* Cu2MgSiSeS3 [Pmn21], temperature: 300: Boltzmann equation in r²SCAN mean lattice thermal conductivity in r2SCAN at 300 K 3.69 W/(m K), lattice thermal conductivity in its worst direction at 300 K by the Boltzmann equation in r2SCAN 2.95 W/(m K), ratio of the best direction's lattice thermal conductivity to the worst's at 300 K by the Boltzmann equation in r2SCAN 1.44, mean width of the phonons, as a share of their frequency, at 300 K by the Boltzmann equation in r2SCAN 2.89 %, share of the lattice thermal conductivity that is tunnelling between modes at 300 K by the Boltzmann equation in r2SCAN 4.06 %
* Al2GeTe [P-4m2]: HSEsol calculated least direct gap 1.67 eV, calculated band gap with spin-orbit coupling 0.79 eV, density 4.03 g/cm³, energy above competing phases 6 meV/atom
* ZnInAsSe [#160]: phonons at Γ and the response to a field (r²SCAN+rVV10) static permittivity, as AMSET was given it 12.4, polar phonon's effective energy 27 meV
* CuCd2 [Fddd]: r²SCAN magnetic moment 0.00 μB per atom